Simulation summary

Crystal, Case, Theory, Imaginary frequency ν‡ (absolute value) [cm⁻¹], Total Hirshfeld charge of the reactant 1 fragment [e]
transition state for conversion of Mo(CH2CHCH2)4 and HCOOH into Mo(CH2CHCH2)3(HCOO) and CH3CHCH2 by homogeneous vapor-phase protonolysis, singlet reaction channel, ωB97X-D3(BJ), 1346, 0.05